Calculated properties

- Ta2Nb9 [C2/m]: r2SCAN C44 39.9 GPa, C55 48.2 GPa, C66 39.4 GPa, C15 11.1 GPa, C25 -18.9 GPa, C35 6.9 GPa
- CoNi3 [Pmmm]: r2SCAN C44 148 GPa, C55 45.1 GPa, C66 142 GPa
- Ca2AgTaO6 [P21/m]: r2SCAN C46 -0.3 GPa
- C6H8O6 [P21]: r²SCAN+rVV10 C11 29.2 GPa, C12 18.1 GPa, C13 15.1 GPa, C22 32.6 GPa, C23 17.6 GPa, C33 38.7 GPa
- Pb3ZrTi2O9 [Pmm2]: r2SCAN C44 45.1 GPa, C55 34.3 GPa, C66 90.7 GPa
- C12H12ClNO3 [P-1]: r²SCAN+rVV10 C11 25.3 GPa, C12 6.5 GPa, C13 12.0 GPa, C22 16.8 GPa, C23 7.3 GPa, C33 49.5 GPa
- Y2BiTe [R-3m]: r²SCAN+rVV10 C11 110 GPa, C12 32.5 GPa, C13 48.6 GPa, C33 92.4 GPa, C44 54.8 GPa, C14 23.0 GPa
- Ba5SnTe6 [C2/m]: r²SCAN+rVV10 C11 57.6 GPa, C12 17.4 GPa, C13 26.3 GPa, C22 57.6 GPa, C23 26.2 GPa, C33 49.0 GPa
- CuAl [Pnma]: r2SCAN C11 135 GPa, C12 94.2 GPa, C13 96.0 GPa, C22 261 GPa, C23 77.2 GPa, C33 220 GPa
- LiYbW2O8 [P2/c]: r2SCAN C11 208 GPa, C12 66.0 GPa, C13 80.4 GPa, C22 124 GPa, C23 65.8 GPa, C33 189 GPa
- Sc6Sb5Se [C2/m]: r2SCAN C44 56.7 GPa, C55 56.6 GPa, C66 44.8 GPa, C15 -16.6 GPa, C25 17.3 GPa, C35 0.5 GPa
- LaYCr2C3 [Cm]: r2SCAN C11 222 GPa, C12 87.7 GPa, C13 92.2 GPa, C22 196 GPa, C23 93.2 GPa, C33 232 GPa
- NbSbO4 [P-1]: r2SCAN C11 158 GPa, C12 25.4 GPa, C13 53.9 GPa, C22 147 GPa, C23 32.5 GPa, C33 77.8 GPa
- B2 LuAu [Pm-3m]: r2SCAN C11 152 GPa, C12 84.7 GPa, C44 46.8 GPa
- HoWC2 [Pnma]: r2SCAN C11 407 GPa, C12 136 GPa, C13 147 GPa, C22 328 GPa, C23 153 GPa, C33 401 GPa
- C14H30N8O4Pt [P-1]: r²SCAN+rVV10 C44 11.5 GPa, C55 12.7 GPa, C66 5.9 GPa, C14 -0.3 GPa, C15 -0.9 GPa, C16 0.8 GPa